When α-boron (+0.75% [11̄00] uniaxial strain) is calculated with CHGNet 0.3.0 (machine-learned potential) (remark: without LO-TO splitting), the highest optical phonon frequency at Γ is 1012 cm⁻¹.